Computed values

Ba3SrSi2O8 (Amm2) / DFT (PBEsol) / me*: 0.52 mₑ
TiLiCs2Cl6 (P-3m1, no. 164) / r2SCAN meta-GGA (remark: doubtful) / me*: 4.92 mₑ
FeLa2LiO6 (R-3, no. 148), -0.75% uniaxial strain along [0001] / LDA+U (remark: not the ground state) / me*: 1.38 mₑ
PbGeSi4N8 (Pm, no. 6) / GLLB-SC / me*: 0.56 mₑ
ZrHf3S7Se (P3m1, no. 156) / rev-vdW-DF2 / me*: 0.67 mₑ
C3I3P3 (R-3c, no. 167), at 3 GPa / r²SCAN+D3(BJ) / me*: 0.52 mₑ
C10H6Tl2F4N4 (C2/m, no. 12), at 4 GPa / DFT-LDA / me*: 1.26 mₑ
B-type Y2O3, at 10 GPa / DFT-LDA / me*: 1.13 mₑ
AlGa4In3P8 (Pm, no. 6), +6.75% shear strain between [100] and [010] / r2SCAN meta-GGA / me*: 0.15 mₑ
21H-SiC, +2% biaxial strain in the (0001) plane / GFN1-xTB (tight binding) / me*: 0.70 mₑ [measured: unstrained SiC (α, wurtzite, P63mc): electron mass = 0.6 m_e]
CdK4As2 (R-3m, no. 166) / DFT (PBEsol) / me*: 0.23 mₑ
PbMg2O4 (C2/m, no. 12) / TPSS / me*: 0.24 mₑ
CdI2-type SiS2, +2.25% shear strain between [0001] and [11-20] / rMS-RPBEl (remark: doubtful) / me*: 0.39 mₑ
PtSn2S4Se2 (C2/m, no. 12) / r²SCAN+D3(BJ) / me*: 0.35 mₑ
C6Cl2N2S4 (P21/c, no. 14), at 4 GPa / r²SCAN+D4 / me*: 1.00 mₑ
Al2Cs2Se3S (Pm, no. 6) / mBEEF / me*: 0.38 mₑ
HfAl2BaO6 (R-3, no. 148) / mBEEF / me*: 0.62 mₑ
CdCu2SiSe3Te (Cm, no. 8) / DFT (PBEsol) / me*: 0.05 mₑ
AuCs (Pm-3m, no. 221), at 8 GPa / WC (remark: doubtful) / me*: 0.07 mₑ
NbTaLu2O8 (P-1, no. 2) / DFT (PBEsol) / me*: 3.63 mₑ
C6H8O4 (P1, no. 1), +1.2% biaxial strain in the (010) plane / rVV10 (remark: doubtful) / me*: 2.73 mₑ
Ga5In3Se5S3 (P3m1, no. 156) / r²SCAN+D4 / me*: 0.16 mₑ
TiCu2Se2Te (Imm2, no. 44), +3% biaxial strain in the (001) plane, other dimensions held / DFT-LDA / me*: 1.06 mₑ
CaBi2SiO6 (R3) / SCAN / me*: 0.75 mₑ